Calculated properties

| Crystal | System | Method | Mean distance from Be to 3 Sb neighbours (for the defect's Be, 64-site cell, one k-point) [Å] |
|---|---|---|---|
| zinc blende gallium antimonide | substitutional Be impurity at the Ga site adjacent to a Sb-site vacancy, defect charge 0, Cs point symmetry | HSE06 at r²SCAN's lattice | 2.413 |